Cu₃Sn (P6₃/mmc), single-crystalline, (112̄0) top surface, I ∥ [0001], specularity parameter p = 0 at all surfaces; r2SCAN + a Boltzmann size-effect model (remark: not checked against measurements; its bulk resistivity comes from a calculation that missed its lab check); electrical resistivity at T = 295 K for a square cross-section interconnect line with 5 nm width: 23.6 μΩ·cm; electrical resistivity at T = 295 K for a square cross-section interconnect line with 10 nm width: 14.9 μΩ·cm; electrical resistivity at T = 295 K for a square cross-section interconnect line with 20 nm width: 10.4 μΩ·cm
MgNiGe (Pnma), single-crystalline, (011) top surface, I ∥ [100], specularity parameter p = 0 at all surfaces; r2SCAN + a Boltzmann size-effect model (remark: not checked against measurements; its bulk resistivity comes from a calculation that missed its lab check); electrical resistivity at T = 295 K for a square cross-section interconnect line with 5 nm width: 81.4 μΩ·cm; electrical resistivity at T = 295 K for a square cross-section interconnect line with 10 nm width: 56.3 μΩ·cm; electrical resistivity at T = 295 K for a square cross-section interconnect line with 20 nm width: 43.4 μΩ·cm
ReBe₂ (P6₃/mmc), no grain boundaries, completely diffuse surface scattering, orientation average; PBEsol + a Boltzmann size-effect model (remark: not checked against measurements; its bulk resistivity comes from a calculation that missed its lab check); electrical resistivity at T = 295 K for a square cross-section interconnect line with 5 nm width: 34.6 μΩ·cm; electrical resistivity at T = 295 K for a square cross-section interconnect line with 10 nm width: 24.5 μΩ·cm; electrical resistivity at T = 295 K for a square cross-section interconnect line with 20 nm width: 19.5 μΩ·cm; electrical resistivity at T = 295 K for a square cross-section interconnect line with 50 nm width: 16.7 μΩ·cm
CaCo₂Si₂ (I4/mmm), J ⟂ [11̄0] within the (111) surface plane, single crystal, Fuchs-Sondheimer-type diffuse surfaces with p = 0; r2SCAN + a Boltzmann size-effect model (remark: not checked against measurements; its bulk resistivity comes from a calculation that missed its lab check); electrical resistivity at T = 295 K for a square cross-section interconnect line with 5 nm width: 31.7 μΩ·cm; electrical resistivity at T = 295 K for a square cross-section interconnect line with 10 nm width: 20.0 μΩ·cm; electrical resistivity at T = 295 K for a square cross-section interconnect line with 20 nm width: 14.1 μΩ·cm